Calculated properties

[vdW-DF2] CO adsorbed on Ru(0001), with a full layer of H in fcc hollows, coverage 0.99 per nm², intact: closest bonding distance of adsorbate C to surface Ru = 1.89 Å